{"compound": "Cu", "space_group": "Fm-3m, no. 225", "system": "periodically ordered alloy containing 1 Zn_Cu per 16 Cu lattice sites, neutral Cu15Zn cell of space group Im-3m, uniaxial tension along [110], other stress components relaxed", "method": "RPBE", "true stress at 1% tensile strain [GPa]": 1.13, "true stress at 2.5% tensile strain [GPa]": 2.51, "true stress at 5% tensile strain [GPa]": 3.88, "true stress at 6.2% tensile strain [GPa]": 4.18, "true stress at 7.5% tensile strain [GPa]": 4.25, "true stress at 8.8% tensile strain [GPa]": 4.16}
{"compound": "PtAl2", "space_group": "Fm-3m, no. 225", "system": "CaF2-type lattice, uniaxial strain perpendicular to (111), no lateral (Poisson) relaxation", "method": "RPBE", "true stress at 1.2% tensile strain [GPa]": 2.13, "true stress at 3% tensile strain [GPa]": 5.03, "true stress at 6% tensile strain [GPa]": 9.39, "true stress at 9% tensile strain [GPa]": 13.0, "true stress at 12% tensile strain [GPa]": 15.7, "true stress at 15% tensile strain [GPa]": 17.8}
{"compound": "HfC", "space_group": "Fm-3m, no. 225", "system": "under [110] uniaxial tensile stress", "method": "r2SCAN", "remark": "past the first instability in r2SCAN", "true stress at 17.5% tensile strain [GPa]": 52.4, "true stress at 20% tensile strain [GPa]": 55.6, "true stress at 22.5% tensile strain [GPa]": 58.0, "true stress at 25% tensile strain [GPa]": 59.5, "true stress at 27.5% tensile strain [GPa]": 60.2, "true stress at 30% tensile strain [GPa]": 60.2}
{"compound": "TiAl", "space_group": "P4/mmm, no. 123", "system": "L1₀, uniaxial tension along [110], other stresses relaxed", "method": "PBEsol", "true stress at 1% tensile strain [GPa]": 1.49, "true stress at 2.5% tensile strain [GPa]": 3.52, "true stress at 5% tensile strain [GPa]": 6.16}
{"compound": "FeAl", "space_group": "Pm-3m", "system": "in tension along [111], other stresses relaxed", "method": "r2SCAN", "remark": "a lower, probably false magnetic state was set aside; run without spin, though a magnetic state lies lower at the highest stress; past the first instability in r2SCAN", "true stress at 32.5% tensile strain [GPa]": 30.9}
{"compound": "ZnO", "space_group": "P63mc, no. 186", "system": "B4 structure, uniaxial strain ε_zz with z ⊥ (11-20), ε_xx = ε_yy = 0", "method": "RPBE", "remark": "past the first instability in r2SCAN", "true stress at 21% tensile strain [GPa]": 19.8, "true stress at 24% tensile strain [GPa]": 19.0}
{"compound": "TiAl3", "space_group": "I4/mmm, no. 139", "system": "D0₂₂, [001] uniaxial-stress tension (transverse and shear stresses zero)", "method": "r2SCAN", "true stress at 15% tensile strain [GPa]": 23.1, "true stress at 17.5% tensile strain [GPa]": 24.9, "true stress at 20% tensile strain [GPa]": 26.2}
{"compound": "Mo", "space_group": "Im-3m", "system": "ordered alloy with Ga on 1 of 16 Mo sites, neutral Mo15Ga cell of symmetry Pm-3m, in tension along [100], other stresses relaxed", "method": "RPBE", "true stress at 15% tensile strain [GPa]": 21.6}
{"compound": "LiF", "space_group": "Fm-3m, no. 225", "system": "under [100] uniaxial tensile stress", "method": "r2SCAN", "true stress at 1% tensile strain [GPa]": 1.15, "true stress at 2.5% tensile strain [GPa]": 2.67, "true stress at 5% tensile strain [GPa]": 4.55, "true stress at 7.5% tensile strain [GPa]": 5.79}
{"compound": "Ru", "space_group": "Fm-3m, no. 225", "system": "pulled along [111] under a steady isostatic pressure of 4 GPa, otherwise free to deform, stress and strain zeroed after pressurization", "method": "RPBE", "true stress at 1% tensile strain [GPa]": 5.55, "true stress at 2.5% tensile strain [GPa]": 13.3}
{"compound": "Si", "space_group": "P63/mmc, no. 194", "system": "hexagonal-diamond structure, in tension along [2-1-10], other stresses relaxed", "method": "RPBE", "true stress at 1% tensile strain [GPa]": 1.63, "true stress at 2.5% tensile strain [GPa]": 3.87, "true stress at 5% tensile strain [GPa]": 7.36, "true stress at 7.5% tensile strain [GPa]": 10.3, "true stress at 10% tensile strain [GPa]": 12.8, "true stress at 12.5% tensile strain [GPa]": 14.8}
{"compound": "WSi2", "space_group": "I4/mmm, no. 139", "system": "C11b phase, under uniaxial tensile stress along [111]", "method": "r2SCAN", "remark": "past the first instability in r2SCAN", "true stress at 12.5% tensile strain [GPa]": 39.3, "true stress at 15% tensile strain [GPa]": 41.5, "true stress at 17.5% tensile strain [GPa]": 42.1, "true stress at 18.1% tensile strain [GPa]": 41.9, "true stress at 18.8% tensile strain [GPa]": 41.5, "true stress at 19.4% tensile strain [GPa]": 40.9}
{"compound": "Ge", "space_group": "Fd-3m, no. 227", "system": "periodically ordered alloy containing 1 In_Ge per 16 Ge lattice sites, Ge15In (F-43m), uncharged cell, stretched in the [111] direction with all other strains free to relax", "method": "r2SCAN", "true stress at 15% tensile strain [GPa]": 12.6, "true stress at 17.5% tensile strain [GPa]": 12.8, "true stress at 20% tensile strain [GPa]": 12.4}
{"compound": "KTaO3", "space_group": "Pm-3m, no. 221", "system": "cubic perovskite, ideal tensile test along [111], cell free to relax under zero stress in the other components", "method": "RPBE", "remark": "past the first instability in r2SCAN", "true stress at 1% tensile strain [GPa]": 2.44, "true stress at 2.5% tensile strain [GPa]": 6.02, "true stress at 5% tensile strain [GPa]": 11.8, "true stress at 7.5% tensile strain [GPa]": 17.3, "true stress at 10% tensile strain [GPa]": 22.6, "true stress at 12.5% tensile strain [GPa]": 27.6}
{"compound": "MgF2", "space_group": "P42/mnm, no. 136", "system": "rutile-type, [100] uniaxial tension, all other stress components relaxed", "method": "RPBE", "true stress at 15% tensile strain [GPa]": 9.70, "true stress at 17.5% tensile strain [GPa]": 10.5, "true stress at 20% tensile strain [GPa]": 10.8, "true stress at 22.5% tensile strain [GPa]": 10.8, "true stress at 25% tensile strain [GPa]": 10.5}
{"compound": "ZrN", "space_group": "Fm-3m, no. 225", "system": "pulled along [111] under a steady isostatic pressure of 8 GPa, otherwise free to deform, stress and strain zeroed after pressurization", "method": "PBEsol", "true stress at 15% tensile strain [GPa]": 50.6, "true stress at 17.5% tensile strain [GPa]": 58.5, "true stress at 20% tensile strain [GPa]": 65.9}
{"compound": "SiC", "space_group": "F-43m, no. 216", "system": "under [221] uniaxial tensile stress", "method": "PBEsol", "true stress at 1% tensile strain [GPa]": 4.87, "true stress at 2.5% tensile strain [GPa]": 11.8, "true stress at 5% tensile strain [GPa]": 22.0, "true stress at 7.5% tensile strain [GPa]": 30.9, "true stress at 10% tensile strain [GPa]": 38.1, "true stress at 12.5% tensile strain [GPa]": 43.7}
{"compound": "RuSi", "space_group": "Pm-3m, no. 221", "system": "[111] tensile test under a steady hydrostatic tensile preload of 2 GPa, otherwise free to deform, stress and strain zeroed after preloading", "method": "PBEsol", "true stress at 1% tensile strain [GPa]": 2.02, "true stress at 2.5% tensile strain [GPa]": 5.09, "true stress at 5% tensile strain [GPa]": 9.60}
{"compound": "Ti5Si3", "space_group": "P63/mcm", "system": "Mn5Si3-type structure, in tension along [2-1-10], other stresses relaxed", "method": "PBEsol", "true stress at 15% tensile strain [GPa]": 25.8, "true stress at 17.5% tensile strain [GPa]": 27.8, "true stress at 20% tensile strain [GPa]": 28.7, "true stress at 22.5% tensile strain [GPa]": 28.2, "true stress at 25% tensile strain [GPa]": 25.8}
{"compound": "TaAl3", "space_group": "I4/mmm", "system": "D022 structure, under a constant hydrostatic pressure of 8 GPa, in tension along [001], other stresses relaxed, stress and strain counted from the hydrostatic state", "method": "RPBE", "remark": "past the first instability in r2SCAN", "true stress at 32.5% tensile strain [GPa]": 36.1}
{"compound": "CeO2", "space_group": "Fm-3m, no. 225", "system": "CaF2 prototype, tensile axis ∥ [100], all other σ_ij = 0", "method": "PBEsol", "remark": "past the first instability in r2SCAN", "true stress at 52.5% tensile strain [GPa]": 75.5, "true stress at 55% tensile strain [GPa]": 74.9, "true stress at 57.5% tensile strain [GPa]": 73.8}
{"compound": "InP", "space_group": "F-43m", "system": "ordered alloy with Be on 1 of 8 In sites, neutral In7BeP8 cell of symmetry F-43m, in tension along [111], other stresses relaxed", "method": "PBEsol", "true stress at 20% tensile strain [GPa]": 11.0, "true stress at 21.2% tensile strain [GPa]": 10.8, "true stress at 22.5% tensile strain [GPa]": 9.65}
{"compound": "TiN", "space_group": "Fm-3m, no. 225", "system": "periodically ordered alloy containing 1 Hf_Ti per 8 Ti lattice sites, neutral Ti7HfN8 cell of symmetry Fm-3m, in tension along [100], other stresses relaxed", "method": "RPBE", "true stress at 1% tensile strain [GPa]": 4.52, "true stress at 2.5% tensile strain [GPa]": 10.4, "true stress at 5% tensile strain [GPa]": 18.1, "true stress at 7.5% tensile strain [GPa]": 23.5, "true stress at 10% tensile strain [GPa]": 26.5, "true stress at 12.5% tensile strain [GPa]": 27.4}
{"compound": "Os", "space_group": "P63/mmc, no. 194", "system": "under [10-10] uniaxial tensile stress", "method": "RPBE", "remark": "past the first instability in r2SCAN", "true stress at 15% tensile strain [GPa]": 47.4, "true stress at 16.2% tensile strain [GPa]": 47.6, "true stress at 17.5% tensile strain [GPa]": 47.4, "true stress at 20% tensile strain [GPa]": 45.8}